First-principles data

## HfSeS in P3m1
r2SCAN+rVV10 and r2SCAN results
largest longitudinal e: 0.21 C/m²
largest longitudinal d: 2.7 pC/N
largest shear d: 5.1 pC/N
size of hydrostatic d: 0.9 pC/N
largest longitudinal g: 10.9 mV m/N
largest thickness coupling k2: 0.2 %

## ordered ZnTe$_{0.5}$S$_{0.5}$ in P$\bar{4}$m2
DFT (r2SCAN) results
largest longitudinal e: 0.04 C/m²
largest longitudinal d: 0.5 pC/N
largest shear d: 1.2 pC/N
size of hydrostatic d: 0.0 pC/N
largest longitudinal g: 5.8 mV m/N
largest thickness coupling k2: 0.0 %

## CsMoO$_2$(NO$_3$)$_3$ in C2
DFT (r2SCAN) results
largest longitudinal e: 0.07 C/m²
largest shear thickness coupling k2: 0.1 %
largest clamped film e31f: 0.07 C/m²
largest harvesting figure: 0.13 GPa

## selenium disulfide (SeS$_2$) in P1
r2SCAN+rVV10 and r2SCAN results
largest longitudinal e: 0.17 C/m²
largest longitudinal d: 10.6 pC/N
largest shear d: 14.0 pC/N
size of hydrostatic d: 4.1 pC/N
largest longitudinal g: 204 mV m/N
largest thickness coupling k2: 2.8 %

## La$_2$ZnTi$_2$O$_8$ in P$\bar{4}$m2
DFT (r2SCAN) results
largest longitudinal e: 0.20 C/m²
largest longitudinal d: 1.6 pC/N
largest shear d: 3.5 pC/N
size of hydrostatic d: 0.0 pC/N
largest longitudinal g: 7.8 mV m/N
largest thickness coupling k2: 0.1 %

## MgMnGa$_4$Se$_8$ in P$\bar{4}$
r2SCAN+rVV10 and HSE06 results
largest longitudinal e: 0.14 C/m²
largest longitudinal d: 2.3 pC/N
largest shear d: 6.3 pC/N
size of hydrostatic d: 0.0 pC/N
largest longitudinal g: 29.4 mV m/N
largest thickness coupling k2: 0.3 %

## Ba$_4$In$_6$O$_{13}$ in Iba2
DFT (r2SCAN) results
largest longitudinal e: 0.44 C/m²
largest longitudinal d: 4.5 pC/N
largest shear d: 8.2 pC/N
size of hydrostatic d: 0.2 pC/N
largest longitudinal g: 31.6 mV m/N
largest thickness coupling k2: 0.8 %

## MgCdSeS in P3m1
r2SCAN+rVV10 and r2SCAN results
largest longitudinal e: 0.45 C/m²
largest longitudinal d: 9.6 pC/N
largest shear d: 14.9 pC/N
size of hydrostatic d: 0.1 pC/N
largest longitudinal g: 123 mV m/N
largest thickness coupling k2: 3.2 %